Calculated properties

tetragonal SnGeS4 (I-4) | PBEsol | electron band mass 0.33 m_0
rhombohedral SnGe4STe4 (R3m) | r2SCAN | electron band mass 0.12 m_0
rhombohedral Hg2Zn3S4Se (R3m) | PBEsol+D3 | electron band mass 0.08 m_0
monoclinic Bi3SbSeTe5 (Cm), 2D sheet, 3 layers | optB88-vdW | electron band mass 0.12 m_0